Computed values

formula; symmetry; method; result
intermetallic FePdPt; Imm2; r2SCAN; formation energy -0.24 eV/atom
BaFe₂O₃ (barium iron oxide); Imm2; r²SCAN+U; mean atomic volume 13.6 Å^3/atom
potassium lutetium double tungstate (KLuW₂O₈); C2/c; r2SCAN; formation energy -2.76 eV/atom
Sr₅Ca₃Si₄ (strontium calcium silicide); Pm; HSE06; computed band gap Eg 0.83 eV
K₂GeAs₂; Ibam; PBE; formation energy -0.41 eV/atom
Cs₃NiO₂(O₂)₂; C2/m; r²SCAN+U; mean atomic volume 24.9 Å^3/atom
NaFe₄VO₈ (sodium iron vanadium oxide); C2/m; r²SCAN+U; density 4.69 g/cm3
Ag₂TiBr₆ (silver titanium bromide); C2/m; rev-vdW-DF2; magnetic moment per atom 0.00 μB per atom
LiTi₂F₆ (lithium titanium fluoride); F222; r²SCAN+U; magnetic moment per atom 0.00 μB per atom
CrSO₄·H₂O; C2/c; PBE; formation energy -1.25 eV/atom
In₂MoO₄ (indium molybdenum oxide); C2/c; PBE; formation energy -1.53 eV/atom
LiBeBO₃; C222; r2SCAN; "density 2.99 g/cm3; formation energy ΔEcp relative to the most competing phases 125 meV/atom; E_coh 5.92 eV/atom"
La2MnCo3Si4; C222; r2SCAN; "max. atomic moment 3.06 μ_B; volume magnetization μ0M 0.05 T; absolute DOS spin polarization at EF 4 %; energy change from FM to the most stable non-FM ordering 7 meV per magnetic atom"
UMn2B2; I4/mmm; r2SCAN; "density 10.00 g/cm3; formation energy ΔEcp relative to the most competing phases 151 meV/atom; E_coh 5.11 eV/atom; density of states at the Fermi level 0.87 per eV per atom"
Y₂Al₃Si₂ (yttrium aluminum silicide); C2/m; r2SCAN; magnetic moment per atom 0.00 μB per atom
Ba₃PbS (barium lead sulfide); Pnma; PBE; mean atomic volume 42.8 Å^3/atom